First-principles data

Calculations on the reaction [C4H9S]* + RuCpEt(CO)2 → [C4H9S]Ru(C5H5)Et(CO)* + CO (RuCpEt(CO)2 = dicarbonyl(cyclopentadienyl)(ethyl)ruthenium) at a full inhibitor layer of butanethiol (bound by BuSH → C4H9S* + ½ H2; 5.6 per nm²), less one molecule per cell, on clean (100)-oriented TiN surface (1.78 nm² cell, gas at 10 Pa) with transition-state theory on rev-vdW-DF2//r2SCAN+rVV10 (remark: not checked against measurements; a higher saddle may lie on the way; from a constrained structure, not a true saddle; the reference layer relaxed to a lower form; with estimated vibrations) yield a log10 of the reaction probability per collision (250 °C) of -35.8.